First-principles data

Calculations on the (0001) surface of TlHfTe2 (space group R-3m) with r2SCAN yield an E_surf of 0.04 J/m2.

Calculations on the orthorhombic Ti6ON2(113) surface (space group Pnnm) with r2SCAN yield an E_surf of 2.28 J/m2.

With r2SCAN, we obtain for the orthorhombic Sc-Cu-Al compound Sc2Cu3Al5(041) surface (space group Cmc2_1) an E_surf of 1.54 J/m2.

Calculations on the hexagonal magnesium iron germanide MgFe6Ge6(20-21) surface (space group P6/mmm) with r2SCAN yield an E_surf of 1.37 J/m2.

Calculations on the orthorhombic scandium zirconium nitride ScZr3N4(021) surface (space group Cmmm) with r2SCAN yield an E_surf of 1.57 J/m2.

Calculations on the tetragonal Mg-Al compound MgAl(100) surface (space group P4/mmm) with r²SCAN+rVV10 yield an E_surf of 0.99 J/m2.

With r²SCAN+rVV10, we obtain for the CaCu5-type SrCu5(11-21) surface an E_surf of 1.30 J/m2.

With r2SCAN, we obtain for the antiperovskite Fe3GaC(10-11) surface an E_surf of 1.74 J/m2.

Calculations on the (001) surface of LaLuO3 (space group Pnma) with r2SCAN yield an E_surf of 1.23 J/m2.

Calculations on the orthorhombic scandium palladium silicide Sc5Pd4Si6(123) surface (space group Immm) with r²SCAN+rVV10 yield an E_surf of 1.79 J/m2.

Calculations on the monoclinic SrBON(10-3) surface (space group P2_1/c) with r2SCAN yield an E_surf of 0.98 J/m2.

Calculations on the monoclinic Al2Ge2O7(11-2) surface (space group C2/c) with r2SCAN yield an E_surf of 1.41 J/m2.

With r2SCAN, we obtain for the tetragonal barium rhodium germanide BaRh2Ge2(001) surface (space group I4/mmm) an E_surf of 0.78 J/m2.

Calculations on the orthorhombic Li2Tl2GeTe4(001) surface (space group Ibam) with r2SCAN yield an E_surf of 0.17 J/m2.

Calculations on the orthorhombic Mg-Ag compound MgAg2(110) surface (space group Cmcm) with r2SCAN yield an E_surf of 1.01 J/m2.

With r2SCAN, we obtain for the monoclinic lithium manganese titanium oxide LiMnTiO4(001) surface (space group C2/c) (remark: may be polar) an E_surf of 0.92 J/m2.

Calculations on the cubic thallium niobium selenide Tl3NbSe4(100) surface (space group I-43m) with r2SCAN yield an E_surf of 0.18 J/m2.

With r2SCAN, we obtain for the orthorhombic strontium cadmium gallium oxide SrCdGa4O8(130) surface (space group Imm2) (remark: perhaps lowered by a distortion) an E_surf of 1.37 J/m2.

Calculations on the tetragonal thallium cadmium selenide Tl2Cd5Se8(112) surface (space group I-4m2) with r²SCAN+rVV10 yield an E_surf of 0.43 J/m2.

With r2SCAN, we obtain for the trigonal gallium titanium oxide GaTiO3(10-11) surface (space group P-31m) an E_surf of 0.78 J/m2.

Calculations on the tetragonal double perovskite Sr2GaSbO6(100) surface with r²SCAN+rVV10 yield an E_surf of 1.62 J/m2.

Calculations on the monoclinic lithium nickel titanium oxide Li4Ni3Ti5O16(110) surface (space group P2/m) with r²SCAN+U yield an E_surf of 1.03 J/m2.

Calculations on the CsCl-type ScPt(211) surface with PBEsol yield an E_surf of 1.49 J/m2.

Calculations on the (101) surface of Y2AlGe3 (space group Pnma) with PBEsol yield an E_surf of 1.00 J/m2.

With r2SCAN, we obtain for the orthorhombic Li-Mg-Ag compound LiMg2Ag2(101) surface (space group Cmcm) an E_surf of 0.92 J/m2.

With r2SCAN, we obtain for the (110) surface of Zn4TeSe2S (space group I-42m) an E_surf of 0.40 J/m2.

With r²SCAN+rVV10, we obtain for the (01-11) surface of RbIO3 (space group R3m) an E_surf of 0.50 J/m2.

With r2SCAN, we obtain for the hexagonal Ta-Fe-Ga compound Ta2Fe3Ga(10-10) surface (space group P6_3/mmc) an E_surf of 2.67 J/m2.

Calculations on the trigonal indium vanadium chloride InV2Cl6(0001) surface (space group P-31m) with r2SCAN yield an E_surf of 0.06 J/m2.

Calculations on the rhombohedral iron cobalt germanide Fe2Co2Ge(10-11) surface (space group R-3m) with r2SCAN yield an E_surf of 2.18 J/m2.

Calculations on the tetragonal magnesium gallium tin nitride MgGa2SnN4(112) surface (space group I-42m) with r2SCAN (remark: may be polar) yield an E_surf of 2.05 J/m2.

Calculations on the calcite-type FeBO3(10-14) surface with r2SCAN yield an E_surf of 0.80 J/m2.